Simulation summary

[r2SCAN+rVV10] InSn3Sb (Imm2): D_calc = 5.65 g cm⁻³, energy relative to the most stable decomposition products = 18 meV/atom, cohesive energy (E_coh) = 3.23 eV atom⁻¹, DOS at EF = 0.00 per eV per atom
[r2SCAN] Pd7Ge (Fm-3m): volume = 14.8 Å³/atom
[r2SCAN] Cu6WO6F6 (R-3), (10-11) facet: surface energy σ = 0.58 J/m^2
[r2SCAN] In2SiO3 (Pmma): formation energy from the elements = -1.87 eV atom⁻¹
[r2SCAN] Ni2Pt3 (P-3m1): formation energy from the elements = -0.12 eV atom⁻¹
[r2SCAN] Mn19Pb4As10 (P-3m1): B0 = 59 GPa
[r2SCAN+rVV10] CaHg3As6O18Br2 (P-1): calculated E_gap = 1.41 eV
[r2SCAN+U] ZrV2O6 (P21/c): volume = 10.3 Å³/atom
[r2SCAN] Li2BeO2 (Ibam): shear modulus μ = 78 GPa, Young's modulus E = 191 GPa
[r2SCAN] BaMgSn2Se6 (P21/c): D_calc = 5.29 g cm⁻³, energy relative to the most stable decomposition products = 51 meV/atom, cohesive energy (E_coh) = 3.54 eV atom⁻¹
[r2SCAN] ordered In0.5GaAl0.5O3 (C2/c): D_calc = 5.70 g cm⁻³, energy relative to the most stable decomposition products = 19 meV/atom, cohesive energy (E_coh) = 5.19 eV atom⁻¹
[r2SCAN] BaSnSb2S6 (Pmn2_1): volume = 25.1 Å³/atom
[r2SCAN] NaPd2Al (P4/mmm): shear modulus μ = 34.5 GPa, Young's modulus E = 90 GPa
[r2SCAN] CaGaSb2 (C2/m): formation energy from the elements = -0.55 eV atom⁻¹
[r2SCAN+U] CrGe2O6 (P4_2/mnm): formation energy from the elements = -1.94 eV atom⁻¹
[r2SCAN] Zr3O (P6_3/mcm), (21-31) facet: surface energy σ = 1.90 J/m^2
[r2SCAN] RuGe (Pm-3m): formation energy from the elements = -0.21 eV atom⁻¹
[r2SCAN] TiAu6 (P2_1/m): D_calc = 16.96 g cm⁻³, cohesive energy (E_coh) = 3.80 eV atom⁻¹, DOS at EF = 0.386 per eV per atom
[r2SCAN with spin-orbit coupling] CaAgBi (Pnma): E_inv (r2SCAN, negative for inverted bands) = -0.38 eV
[r2SCAN+rVV10] ZrO(NO3)2 (R-3): volume = 13.9 Å³/atom
[PBEsol] SrScO (P2/m): calculated E_gap = 0.00 eV
[HSE06] CsMnTe2 (I-4m2): volume = 39.1 Å³/atom
[r2SCAN+U] Cu2FeRh3O7 (R3m): shear modulus μ = 54 GPa, Young's modulus E = 150 GPa
[r2SCAN] ScTa6Ge (F4132): formation energy from the elements = 0.01 eV atom⁻¹
[r2SCAN] Mn2Fe5 (P-1), (10-1) facet: surface energy σ = 2.06 J/m^2
[r2SCAN] Ti2Co6NiSi3 (P-3m1): total magnetic moment per atom = 0.64 Bohr magnetons per atom
[G0W0 with the Bethe-Salpeter equation (from r2SCAN)] Li3PO4 (I-42m) (remark: estimated for the indirect exciton, with the direct one at 8.91 eV): calculated G0W0+BSE optical gap = 8.29 eV [lab value: Li3PO4 (γ, Pnma): band gap = 8.0 eV (single crystal)]
[r2SCAN] MgIn2Ga (R3m): D_calc = 5.53 g cm⁻³, energy relative to the most stable decomposition products = 37 meV/atom, cohesive energy (E_coh) = 2.41 eV atom⁻¹, DOS at EF = 0.25 per eV per atom
[r2SCAN+rVV10] Ni3FeV4Te8 (Pm): D_calc = 6.78 g cm⁻³, energy relative to the most stable decomposition products = 65 meV/atom, cohesive energy (E_coh) = 4.09 eV atom⁻¹, DOS at EF = 0.24 per eV per atom
[r2SCAN+rVV10] BiNbSb2Te6 (P31m): D_calc = 6.96 g cm⁻³, energy relative to the most stable decomposition products = 135 meV/atom, cohesive energy (E_coh) = 3.15 eV atom⁻¹, DOS at EF = 0.36 per eV per atom
[B3LYP] Ir2WO6 (Pna2_1): total magnetic moment per atom = 0.00 Bohr magnetons per atom
[derived from the RPA on the spins' coupling (on r2SCAN+U's orbitals)] Mn2SiTe4 (P-4m2): energy gain of the best antiparallel spin arrangement over parallel alignment in the random phase approximation = 372 meV per magnetic atom